Relaxed structures from a DFT study of the gas-phase abstraction Ru(EtCp)2 + F → Ru(cyclo[C(CH2CH2)CHCHCHCH])(EtCp) + HF

They can include metastable forms and fragments. Learned potentials proposed many of the starting structures.

The products' complex (14 C, 1 F, 18 H and 1 Ru atoms, doublet), relaxed in ωB97X-D3(BJ):
34
pbc="F F F"
Ru -0.943 -0.191 0.389
C 2.05 -1.435 -1.515
H 1.923 -1.69 -0.46
H 3.012 -1.635 -1.995
H -0.611 -2.403 1.443
C 0.974 -0.714 -2.255
H 1.231 0.358 -2.366
H 0.914 -1.097 -3.292
C -0.386 -0.818 -1.617
C -1.442 0.151 -1.684
H -1.379 1.124 -2.171
C -2.589 -0.379 -1.011
H -3.55 0.12 -0.892
C -2.249 -1.678 -0.522
H -2.907 -2.354 0.024
C -0.894 -1.95 -0.901
H -0.349 -2.875 -0.715
C 1.615 2.627 -0.433
H 1.218 3.546 0.026
H 2.547 2.893 -0.955
H 0.885 2.287 -1.184
C 1.865 1.543 0.613
H 2.384 0.687 0.153
H 2.545 1.934 1.391
C 0.612 1.042 1.283
C -0.651 1.719 1.358
H -0.891 2.673 0.893
C -1.547 0.93 2.147
H -2.579 1.181 2.389
C -0.846 -0.241 2.567
H -1.24 -1.034 3.203
C 0.483 -0.174 2.029
H 1.273 -0.908 2.19
F -0.477 -3.239 1.87

The reactants' complex (14 C, 1 F, 18 H and 1 Ru atoms, doublet), relaxed in ωB97X-D3(BJ):
34
pbc="F F F"
Ru 0.324 -0.166 -0.396
C -0.967 -2.228 2.607
H -1.58 -3.098 2.889
H -0.667 -1.719 3.537
H -1.575 -1.513 2.031
C 0.254 -2.665 1.8
H -0.054 -3.32 0.968
H 0.932 -3.27 2.43
C 1.035 -1.515 1.221
C 1.876 -1.571 0.059
H 2.043 -2.454 -0.557
C 2.444 -0.271 -0.151
H 3.126 0.012 -0.952
C 1.963 0.588 0.891
H 2.202 1.642 1.017
C 1.142 -0.192 1.748
H 0.566 0.197 2.583
C -0.315 3.408 -0.537
H -0.664 4.422 -0.287
H 0.531 3.51 -1.237
H 0.04 2.921 0.382
C -1.45 2.577 -1.131
H -1.888 3.093 -2.006
H -2.244 2.465 -0.381
C -1.034 1.198 -1.559
C 0.109 0.84 -2.327
H 0.865 1.524 -2.711
C 0.111 -0.587 -2.482
H 0.86 -1.17 -3.018
C -1.065 -1.11 -1.844
H -1.356 -2.158 -1.791
C -1.759 -0.014 -1.284
H -2.643 -0.07 -0.653
F -1.162 0.694 1.142

The reactants' complex (14 C, 1 F, 18 H and 1 Ru atoms, doublet), relaxed in ωB97X-D3(BJ):
34
pbc="F F F"
Ru 0.322 -0.18 -0.432
C -0.911 -2.163 2.666
H -1.564 -2.991 2.984
H -0.506 -1.693 3.576
H -1.504 -1.397 2.143
C 0.212 -2.676 1.766
H -0.204 -3.293 0.953
H 0.887 -3.339 2.338
C 1.031 -1.577 1.143
C 1.801 -1.684 -0.065
H 1.875 -2.575 -0.689
C 2.441 -0.425 -0.307
H 3.094 -0.184 -1.145
C 2.076 0.461 0.761
H 2.391 1.497 0.872
C 1.255 -0.267 1.663
H 0.754 0.156 2.529
C -0.287 3.43 -0.458
H -0.622 4.43 -0.139
H 0.495 3.57 -1.223
H 0.15 2.913 0.409
C -1.463 2.61 -0.983
H -1.968 3.145 -1.807
H -2.195 2.472 -0.176
C -1.077 1.247 -1.481
C 0.028 0.915 -2.312
H 0.769 1.611 -2.703
C 0.015 -0.504 -2.524
H 0.735 -1.067 -3.117
C -1.133 -1.049 -1.854
H -1.427 -2.097 -1.83
C -1.791 0.025 -1.213
H -2.645 -0.053 -0.543
F -1.035 0.732 1.196
